formula & symmetry & case & functional & remark & result & expt. \\
\hline
CuIn$_4$ & P4/nbm, #125 & (001) surface, 17.3 Å thick film & SG4 & - & work function 3.78 eV & - \\
InGa$_2$As$_3$ & Pmm2, #25 & neutral gallium-on-indium antisite defect, 24-atom cell, μ$_i$ = μ$_i$(pure element) & DFT-PBEsol & - & formation energy -0.26 eV & - \\
CsAlTe$_2$ & I4/mcm, #140 & (100) surface, 13.4 Å thick film & MGGAC & - & ionization energy 5.75 eV & - \\
CuTa$_2$O$_6$ & Imm2, #44 & - & DFT-HSE06 & doubtful & computed widest gap near the Fermi level 3.182 eV & CuTa2O6 (phase not stated): band gap = 2.4 eV (approximate) \\
Ru2IrSi3 & P4/mmm & (101) surface, 11.2 Å film & DFT-r2SCAN & - & density of states within about 0.2 eV of the Fermi level 0.256 states/eV per atom & - \\
Zr$_2$AuGe$_2$ & P4/mbm, #127 & (100) surface, 3.4 Å thick film & r2SCAN+SOC & doubtful: it includes the strain energy of another functional's geometry & surface energy 1.43 J/m² & - \\
TiNbCo$_5$Al & P4/mmm, #123 & neutral niobium-on-titanium antisite defect, 32-atom supercell & DFT-r2SCAN & - & mean outward shift of the defect site's first shell of neighbours 0.018 Å; largest shift of a host atom 0.024 Å & - \\
Ba$_2$SrWO$_6$ & C2/m, #12 & substitutional phosphorus impurity at the oxygen site (5-fold site), substitution level 1/24 & DFT-PBEsol & - & substitution energy 6.46 eV & - \\